Computed values

LiBeP [P4/nmm]; HSE06 + spin-orbit coupling; intrinsic Seebeck coefficient at 900 K with DOS scattering -811 μV/K
stannite Cu2CdSiTe4 [I-42m]; r2SCAN + spin-orbit coupling (remark: The undoped crystal's own electrons and holes change the coefficient by 10 μV/K or more up to 10¹⁸ per cm³ at 600 K and up to 10¹⁹ at 900 K, and the second set's often at heavier doping and lower temperature too. Those values hang on the gap, and on giving electrons and holes the same relaxation time. r2SCAN usually makes a gap too narrow. HSE06 gives these bands a gap of 1.10 eV); intrinsic Seebeck coefficient at 300 K with DOS scattering -593 μV/K; intrinsic Seebeck coefficient at 600 K with DOS scattering -350 μV/K; intrinsic Seebeck coefficient at 900 K with DOS scattering -251 μV/K
ordered Ga<sub>0.875</sub>Al<sub>0.125</sub>Sb [F-43m]; HSE06 + spin-orbit coupling; intrinsic Seebeck coefficient at 600 K with DOS scattering -582 μV/K; intrinsic Seebeck coefficient at 900 K with DOS scattering -353 μV/K
BaSiTe<sub>3</sub> [P-1]; r2SCAN + spin-orbit coupling (remark: The undoped crystal's own electrons and holes change the coefficient by 10 μV/K or more up to 10¹⁸ per cm³ at 900 K, and the second set's often at heavier doping and lower temperature too. Those values hang on the gap, and on giving electrons and holes the same relaxation time. r2SCAN usually makes a gap too narrow. HSE06 gives these bands a gap of 1.43 eV); intrinsic Seebeck coefficient at 600 K with DOS scattering 383 μV/K; intrinsic Seebeck coefficient at 900 K with DOS scattering 81 μV/K
Ag2MgSnSe4 [I-4]; r2SCAN + spin-orbit coupling (remark: The undoped crystal's own electrons and holes change the coefficient by 10 μV/K or more up to 10¹⁹ per cm³ at 900 K, and the second set's often at heavier doping and lower temperature too. Those values hang on the gap, and on giving electrons and holes the same relaxation time. r2SCAN usually makes a gap too narrow. HSE06 gives these bands a gap of 1.27 eV); intrinsic Seebeck coefficient at 600 K with DOS scattering -613 μV/K; intrinsic Seebeck coefficient at 900 K with DOS scattering -395 μV/K
Ag2Cu2TiS4 [I-42m]; r2SCAN + spin-orbit coupling; intrinsic Seebeck coefficient at 900 K with DOS scattering 494 μV/K
K<sub>2</sub>PdAs<sub>2</sub> [Cmcm]; HSE06 + spin-orbit coupling; intrinsic Seebeck coefficient at 900 K with DOS scattering 108 μV/K
CuBSeS [I2<sub>1</sub>2<sub>1</sub>2<sub>1</sub>]; r2SCAN + spin-orbit coupling; intrinsic Seebeck coefficient at 900 K with DOS scattering -909 μV/K
Ba<sub>2</sub>GeSe<sub>4</sub> [P2<sub>1</sub>/m]; r2SCAN + spin-orbit coupling; intrinsic Seebeck coefficient at 900 K with DOS scattering -119 μV/K
AgAl5Se8 [P-42m]; r2SCAN + spin-orbit coupling; intrinsic Seebeck coefficient at 900 K with DOS scattering -917 μV/K
triclinic silver dimolybdate; r2SCAN + spin-orbit coupling; intrinsic Seebeck coefficient at 900 K with DOS scattering -414 μV/K
thallium indium disulfide-III; r2SCAN + spin-orbit coupling (remark: The undoped crystal's own electrons and holes change the coefficient by 10 μV/K or more up to 10¹⁸ per cm³ at 600 K and up to 10¹⁹ at 900 K, and the second set's often at heavier doping and lower temperature too. Those values hang on the gap, and on giving electrons and holes the same relaxation time. r2SCAN usually makes a gap too narrow. HSE06 gives these bands a gap of 0.82 eV); intrinsic Seebeck coefficient at 300 K with DOS scattering -480 μV/K; intrinsic Seebeck coefficient at 600 K with DOS scattering -256 μV/K; intrinsic Seebeck coefficient at 900 K with DOS scattering -186 μV/K
dithallium tritelluride [C2/c]; HSE06 + spin-orbit coupling; intrinsic Seebeck coefficient at 600 K with DOS scattering -486 μV/K; intrinsic Seebeck coefficient at 900 K with DOS scattering -350 μV/K
TaS<sub>5</sub> [P2<sub>1</sub>/m]; r2SCAN + spin-orbit coupling (remark: The undoped crystal's own electrons and holes change the coefficient by 10 μV/K or more up to 10²¹ per cm³ at 300 K, up to 10²¹ at 600 K and up to 10²¹ at 900 K, and the second set's often at heavier doping and lower temperature too. Those values, of which some even have their sign reversed, hang on the overlap, and on giving electrons and holes the same relaxation time. r2SCAN can close a real gap. HSE06 gives these bands no gap); intrinsic Seebeck coefficient at 300 K with DOS scattering -13 μV/K; intrinsic Seebeck coefficient at 600 K with DOS scattering -12 μV/K; intrinsic Seebeck coefficient at 900 K with DOS scattering -6 μV/K
TlHgAsS3 [Cmce]; r2SCAN + spin-orbit coupling; intrinsic Seebeck coefficient at 900 K with DOS scattering -811 μV/K
Sr<sub>2</sub>SnS<sub>3</sub> [Immm]; r2SCAN + spin-orbit coupling; intrinsic Seebeck coefficient at 900 K with DOS scattering -560 μV/K